Simulation summary

TaHf$_{2}$RbN$_{4}$ [P$\bar{6}$m2]
functional: r2SCAN+rVV10
computed E$_{g}$^dir: 1.55 eV

Al$_{3}$Sc$_{2}$La$_{3}$O$_{12}$ [Ia$\bar{3}$d]
functional: r2SCAN+U, at the ground state's structure
estimated depth of the Ce³⁺ 5d level below the conduction band edge: 0.24 eV

Ti27CuC26 [Fm-3m], no spin
functional: r2SCAN meta-GGA
crystallographic density D$_{x}$: 4.98 g/cc
cohesive energy E$_{c}$: 6.99 eV atom⁻¹
density of states at the Fermi level: 0.191 per eV per atom

NaBa$_{8}$Cu$_{3}$As$_{7}$O$_{32}$S [P1]
functional: r2SCAN+U, with HSE06's ε∞
maximum phonon frequency ω$_{max}$ at Γ (with NAC): 1174 1/cm